Relaxed structures from a DFT study of the etch step (*Si)(*SiH)2Si• + Br2(g) → (*Si)(*SiH)2SiBr + Br(g) (the dangling bond taking Br from Br2) on Si(110), with one H on each top Si atom

They can include metastable forms, forms that only their symmetry keeps from distorting, and reference structures, such as a clean host or a free molecule. Many lattices were held, and may come from another functional. Learned potentials proposed many of the starting structures, and made any amorphous part.

A slab (2 Br, 23 H and 60 Si atoms, net moment 1 μB), relaxed in r2SCAN+rVV10 with the first 24 atoms held:
85
Lattice="11.531 0 0 0 10.8715 0 0 0 27.5" pbc="T T F"
H 0 0.874 6
H 3.844 0.874 6
H 7.687 0.874 6
H 1.922 3.203 6
H 5.766 3.203 6
H 9.609 3.203 6
H 0 6.309 6
H 3.844 6.309 6
H 7.687 6.309 6
H 1.922 8.639 6
H 5.766 8.639 6
H 9.609 8.639 6
Si 0 0 7.214
Si 3.844 0 7.214
Si 7.687 0 7.214
Si 1.922 4.077 7.214
Si 5.766 4.077 7.214
Si 9.609 4.077 7.214
Si 0 5.436 7.214
Si 3.844 5.436 7.214
Si 7.687 5.436 7.214
Si 1.922 9.513 7.214
Si 5.766 9.513 7.214
Si 9.609 9.513 7.214
Si 0 1.36 9.125
Si 3.843 1.358 9.129
Si 7.687 1.358 9.128
Si 1.922 2.715 9.122
Si 5.765 2.715 9.127
Si 9.608 2.715 9.126
Si -0.001 6.796 9.125
Si 3.844 6.796 9.125
Si 7.685 6.797 9.124
Si 1.922 8.154 9.127
Si 5.764 8.156 9.128
Si 9.608 8.154 9.125
Si 0.001 0.004 11.044
Si 7.685 0.003 11.05
Si 1.922 4.073 11.037
Si 5.764 4.079 11.048
Si 9.609 4.073 11.043
Si 0 5.428 11.035
Si 3.842 5.433 11.04
Si 7.688 5.434 11.038
Si 1.922 9.514 11.043
Si 5.762 9.517 11.047
Si 9.61 9.519 11.037
Si 3.843 0.005 11.052
Si 7.69 6.815 12.937
Si 9.623 8.152 12.943
Si 0.001 1.359 12.966
Si 3.83 1.356 12.983
Si 7.693 1.355 12.979
Si 1.917 2.727 12.96
Si 5.762 2.704 12.97
Si 9.61 2.72 12.965
Si 0.001 6.781 12.95
Si 3.843 6.791 12.956
Si 1.916 8.144 12.951
Si 5.759 8.16 12.967
Si 5.774 4.171 14.809
Si 1.91 4.073 14.883
Si 9.609 4.089 14.873
Si -0.001 5.431 14.87
Si 3.811 5.447 14.889
Si 7.715 5.469 14.853
Si 1.914 9.498 14.862
Si 5.762 9.521 14.884
Si 9.623 9.5 14.857
Si 3.825 10.846 14.886
Si 7.703 10.836 14.874
Si 0.004 10.854 14.87
H 0.009 0.846 16.089
H 3.774 0.822 16.11
H 7.753 0.816 16.098
H 1.891 3.176 16.072
H 9.587 3.224 16.089
H 3.855 6.332 16.087
H 7.679 6.331 16.071
H 11.522 6.316 16.072
H 1.905 8.622 16.072
H 5.765 8.638 16.088
H 9.625 8.621 16.064
Br 5.876 2.94 16.736
Br 3.757 3.887 18.494
